Calculations on RhSn₂ (Cmce, #64) (r²SCAN geometry, b < c < a setting) with PBEsol + Boltzmann transport with a constant mean free path (remark: not checked against measurements) yield a transverse ordinary magnetoresistance Δρ/ρ_0 (three-axis mean, B × mean free path = 100 T·nm) of 3.8 %, a transverse ordinary magnetoresistance Δρ/ρ_0 (three-axis mean, B × mean free path = 1000 T·nm) of 110 %, a three-axis-averaged longitudinal orbital magnetoresistance at Bλ = 100 T·nm of 1.9 % and a three-axis-averaged longitudinal orbital magnetoresistance at Bλ = 1000 T·nm of 27 %. Calculations on Hf₄CuP (P4/mcc, #124) (r2SCAN-optimized geometry) with r2SCAN + Boltzmann transport with a constant mean free path (remark: not checked against measurements) yield a transverse ordinary magnetoresistance Δρ/ρ_0 (three-axis mean, B × mean free path = 100 T·nm) of 5.6 %, a transverse ordinary magnetoresistance Δρ/ρ_0 (three-axis mean, B × mean free path = 1000 T·nm) of 110 %, a three-axis-averaged longitudinal orbital magnetoresistance at Bλ = 100 T·nm of 2.7 % and a three-axis-averaged longitudinal orbital magnetoresistance at Bλ = 1000 T·nm of 32 %. With r2SCAN+SOC + Boltzmann transport with a constant mean free path, we obtain for MgNi₆Ge₆ (P6/mmm, #191) (r2SCAN-optimized geometry) (remark: not checked against measurements) a transverse ordinary magnetoresistance Δρ/ρ_0 (three-axis mean, B × mean free path = 100 T·nm) of 2.7 %, a transverse ordinary magnetoresistance Δρ/ρ_0 (three-axis mean, B × mean free path = 1000 T·nm) of 71 %, a three-axis-averaged longitudinal orbital magnetoresistance at Bλ = 100 T·nm of 1.5 % and a three-axis-averaged longitudinal orbital magnetoresistance at Bλ = 1000 T·nm of 26 %. Calculations on CoTe2 (P-3m1) (r2SCAN structure) with HSE06 + Boltzmann transport with a constant mean free path (remark: not checked against measurements; without dispersion, so weakly bound layers or chains may lie too far apart) yield a transverse ordinary magnetoresistance Δρ/ρ_0 (three-axis mean, B × mean free path = 100 T·nm) of 0.49 %, a transverse ordinary magnetoresistance Δρ/ρ_0 (three-axis mean, B × mean free path = 1000 T·nm) of 15 %, a three-axis-averaged longitudinal orbital magnetoresistance at Bλ = 100 T·nm of 0.28 % and a three-axis-averaged longitudinal orbital magnetoresistance at Bλ = 1000 T·nm of 10 %. Calculations on ScZn₁₂ (I4/mmm, #139) (r2SCAN-optimized geometry) with PBEsol + Boltzmann transport with a constant mean free path (remark: not checked against measurements) yield a transverse ordinary magnetoresistance Δρ/ρ_0 (three-axis mean, B × mean free path = 100 T·nm) of 3.0 %, a transverse ordinary magnetoresistance Δρ/ρ_0 (three-axis mean, B × mean free path = 1000 T·nm) of 73 %, a three-axis-averaged longitudinal orbital magnetoresistance at Bλ = 100 T·nm of 2.0 % and a three-axis-averaged longitudinal orbital magnetoresistance at Bλ = 1000 T·nm of 32 %. Calculations on SrRu₂Ge₂ (I4/mmm, #139) (r2SCAN-optimized geometry) with r2SCAN+SOC + Boltzmann transport with a constant mean free path (remark: not checked against measurements) yield a transverse ordinary magnetoresistance Δρ/ρ_0 (three-axis mean, B × mean free path = 100 T·nm) of 1.1 %, a transverse ordinary magnetoresistance Δρ/ρ_0 (three-axis mean, B × mean free path = 1000 T·nm) of 37 %, a three-axis-averaged longitudinal orbital magnetoresistance at Bλ = 100 T·nm of 0.15 % and a three-axis-averaged longitudinal orbital magnetoresistance at Bλ = 1000 T·nm of 4.8 %. With r2SCAN + Boltzmann transport with a constant mean free path, we obtain for molybdenum diarsenide (MoAs₂) (C2/m, #12) (r²SCAN geometry, b < c < a setting) (remark: not checked against measurements) a transverse ordinary magnetoresistance Δρ/ρ_0 (three-axis mean, B × mean free path = 100 T·nm) of 1.1 %, a transverse ordinary magnetoresistance Δρ/ρ_0 (three-axis mean, B × mean free path = 1000 T·nm) of 41 %, a three-axis-averaged longitudinal orbital magnetoresistance at Bλ = 100 T·nm of 0.59 % and a three-axis-averaged longitudinal orbital magnetoresistance at Bλ = 1000 T·nm of 19 %. Calculations on SrAl₂H₂ (P3̄m1, #164) (r2SCAN-optimized geometry) with PBEsol + Boltzmann transport with a constant mean free path (remark: not checked against measurements) yield a transverse ordinary magnetoresistance Δρ/ρ_0 (three-axis mean, B × mean free path = 100 T·nm) of 1.8 %, a transverse ordinary magnetoresistance Δρ/ρ_0 (three-axis mean, B × mean free path = 1000 T·nm) of 110 %, a three-axis-averaged longitudinal orbital magnetoresistance at Bλ = 100 T·nm of 0.55 % and a three-axis-averaged longitudinal orbital magnetoresistance at Bλ = 1000 T·nm of 20 %.